Calculated properties

| Crystal | Space group | Functional | Result |
|---|---|---|---|
| PbFr2O3 | #63 | r²SCAN | m*_DOS (electrons) 0.37 m₀; conduction band effective density of states N_c at 300 K 5.6e+18 cm⁻³; energy separation between the two lowest conduction bands 1.84 eV; m_h 8.9 m₀; hole DOS mass m_dh 12 m₀; N_v at 300 K 1.1e+21 cm⁻³ |
| La3AuO6 | P2/m | r²SCAN | m*_DOS (electrons) 1.7 m₀; conduction band effective density of states N_c at 300 K 5.6e+19 cm⁻³; energy separation between the two lowest conduction bands 2.42 eV; m_h 2.0 m₀; hole DOS mass m_dh 4.1 m₀; N_v at 300 K 2.1e+20 cm⁻³ |
| Cs3Y2BiSe6 | C2/m | r2SCAN+rVV10 | m*_DOS (electrons) 1.2 m₀; conduction band effective density of states N_c at 300 K 3.3e+19 cm⁻³; energy separation between the two lowest conduction bands 0.40 eV; m_h 1.4 m₀; hole DOS mass m_dh 5.2 m₀; N_v at 300 K 3e+20 cm⁻³ |
| CeRbCs2F6 | #14 | r2SCAN+U | m*_DOS (electrons) 16 m₀; conduction band effective density of states N_c at 300 K 1.6e+21 cm⁻³; energy difference from the first conduction band to the next with the same spin 0.00 eV; E_CBM(opposite spin) − E_CBM 0.02 eV; hole DOS mass m_dh 28 m₀; N_v at 300 K 3.7e+21 cm⁻³ |
| PdRa2O3 | #71 | r²SCAN | m*_DOS (electrons) 1.0 m₀; conduction band effective density of states N_c at 300 K 2.6e+19 cm⁻³; energy separation between the two lowest conduction bands 2.53 eV; m_h 1.8 m₀; hole DOS mass m_dh 3.7 m₀; N_v at 300 K 1.8e+20 cm⁻³ |
| K2B10O14(OH)4·H2O | #2 | r²SCAN | m*_DOS (electrons) 0.58 m₀; conduction band effective density of states N_c at 300 K 1.1e+19 cm⁻³; energy separation between the two lowest conduction bands 0.77 eV; m_h 12 m₀; hole DOS mass m_dh 9.1 m₀; N_v at 300 K 6.9e+20 cm⁻³ |
| AuNaF6 | #148 | r²SCAN | m*_DOS (electrons) 29 m₀; conduction band effective density of states N_c at 300 K 3.9e+21 cm⁻³; energy separation between the two lowest conduction bands 0.00 eV; m_h 5.1 m₀; hole DOS mass m_dh 17 m₀; N_v at 300 K 1.7e+21 cm⁻³ |
| orthorhombic neodymium gallate | - | r²SCAN | m*_DOS (electrons) 0.48 m₀; conduction band effective density of states N_c at 300 K 8.5e+18 cm⁻³; energy separation between the two lowest conduction bands 0.88 eV; m_h 3.0 m₀; hole DOS mass m_dh 5.8 m₀; N_v at 300 K 3.5e+20 cm⁻³ |
| CuCsS | #62 | r2SCAN+rVV10 | m*_DOS (electrons) 0.48 m₀; conduction band effective density of states N_c at 300 K 8.3e+18 cm⁻³; energy separation between the two lowest conduction bands 0.42 eV; m_h 0.69 m₀; hole DOS mass m_dh 2.0 m₀; N_v at 300 K 7.3e+19 cm⁻³ |
| tetragonal Pb2CsCl5 | - | r2SCAN+rVV10 | m*_DOS (electrons) 1.3 m₀; conduction band effective density of states N_c at 300 K 3.9e+19 cm⁻³; energy separation between the two lowest conduction bands 0.05 eV; m_h 3.0 m₀; hole DOS mass m_dh 9.8 m₀; N_v at 300 K 7.7e+20 cm⁻³ |
| Cu(SCN)2 | P-1 | r2SCAN+rVV10 | m*_DOS (electrons) 17 m₀; conduction band effective density of states N_c at 300 K 1.8e+21 cm⁻³; energy difference from the first conduction band to the next with the same spin 2.72 eV; m_h 2.1 m₀; hole DOS mass m_dh 3.5 m₀; N_v at 300 K 1.7e+20 cm⁻³ |
| La2NICl2 | C2/m | r2SCAN+rVV10 | m*_DOS (electrons) 3.6 m₀; conduction band effective density of states N_c at 300 K 1.7e+20 cm⁻³; energy separation between the two lowest conduction bands 1.14 eV; m_h 2.4 m₀; hole DOS mass m_dh 6.4 m₀; N_v at 300 K 4.1e+20 cm⁻³ |
| NpKCs2Cl6 | #166 | r2SCAN+rVV10 | m*_DOS (electrons) 19 m₀; conduction band effective density of states N_c at 300 K 2.1e+21 cm⁻³; energy difference from the first conduction band to the next with the same spin 0.13 eV; E_CBM(opposite spin) − E_CBM 0.74 eV; hole DOS mass m_dh 11 m₀; N_v at 300 K 9.4e+20 cm⁻³ |
| EuCa3N2I2 | #156 | r²SCAN | m*_DOS (electrons) 1.8 m₀; conduction band effective density of states N_c at 300 K 6e+19 cm⁻³; energy difference from the first conduction band to the next with the same spin 0.64 eV; E_CBM(opposite spin) − E_CBM 0.39 eV; hole DOS mass m_dh 26 m₀; N_v at 300 K 3.3e+21 cm⁻³ |
| RuHF6 | #2 | r2SCAN+rVV10 | m*_DOS (electrons) 28 m₀; conduction band effective density of states N_c at 300 K 3.8e+21 cm⁻³; energy difference from the first conduction band to the next with the same spin 0.01 eV; m_h 29 m₀; hole DOS mass m_dh 19 m₀; N_v at 300 K 2.1e+21 cm⁻³ |
| C7H7Cl2CuN7 | #2 | r2SCAN+rVV10 | m*_DOS (electrons) 11 m₀; conduction band effective density of states N_c at 300 K 8.9e+20 cm⁻³; energy difference from the first conduction band to the next with the same spin 0.00 eV; E_CBM(opposite spin) − E_CBM 2.06 eV; m_h 9.4 m₀; hole DOS mass m_dh 4.9 m₀ |
| Fe2K2Br7 | #2 | r2SCAN+U+rVV10 | m*_DOS (electrons) 17 m₀; conduction band effective density of states N_c at 300 K 1.7e+21 cm⁻³; energy difference from the first conduction band to the next with the same spin 0.00 eV; E_CBM(opposite spin) − E_CBM 1.54 eV; m_h 36 m₀; hole DOS mass m_dh 7.2 m₀ |
| CuRb2Br5 | #107 | r2SCAN+rVV10 | m*_DOS (electrons) 6.0 m₀; conduction band effective density of states N_c at 300 K 3.7e+20 cm⁻³; energy separation between the two lowest conduction bands 3.57 eV; m_h 1.7 m₀; hole DOS mass m_dh 6.1 m₀; N_v at 300 K 3.8e+20 cm⁻³ |
| CrBaCl4 | #12 | r2SCAN+U+rVV10 | m*_DOS (electrons) 11 m₀; conduction band effective density of states N_c at 300 K 8.9e+20 cm⁻³; energy difference from the first conduction band to the next with the same spin 1.68 eV; m_h 23 m₀; hole DOS mass m_dh 14 m₀; N_v at 300 K 1.3e+21 cm⁻³ |
| KCoRhCl6 | C2 | r2SCAN+U+rVV10 | m*_DOS (electrons) 9.5 m₀; conduction band effective density of states N_c at 300 K 7.3e+20 cm⁻³; energy difference from the first conduction band to the next with the same spin 0.04 eV; E_CBM(opposite spin) − E_CBM 0.01 eV; m_h 5.7 m₀; hole DOS mass m_dh 4.0 m₀ |
| CrMnTl2F6 | #139 | r2SCAN+U | m*_DOS (electrons) 0.49 m₀; conduction band effective density of states N_c at 300 K 8.5e+18 cm⁻³; energy difference from the first conduction band to the next with the same spin 0.52 eV; m_h 9.4 m₀; hole DOS mass m_dh 15 m₀; N_v at 300 K 1.4e+21 cm⁻³ |
| Pb3Mn3TeO14P2 | #150 | r2SCAN+U | m*_DOS (electrons) 0.49 m₀; conduction band effective density of states N_c at 300 K 8.5e+18 cm⁻³; energy difference from the first conduction band to the next with the same spin 1.11 eV; E_CBM(opposite spin) − E_CBM 0.01 eV; m_h 4.3 m₀; hole DOS mass m_dh 4.1 m₀ |
| ScHTe | #187 | r²SCAN | m*_DOS (electrons) 1.5 m₀; conduction band effective density of states N_c at 300 K 4.5e+19 cm⁻³; energy separation between the two lowest conduction bands 0.00 eV; m_h 0.15 m₀; hole DOS mass m_dh 0.20 m₀; N_v at 300 K 2.3e+18 cm⁻³ |
| MnMg2N3 | #36 | r²SCAN | m*_DOS (electrons) 2.8 m₀; conduction band effective density of states N_c at 300 K 1.2e+20 cm⁻³; energy difference from the first conduction band to the next with the same spin 0.09 eV; m_h 3.2 m₀; hole DOS mass m_dh 3.9 m₀; N_v at 300 K 1.9e+20 cm⁻³ |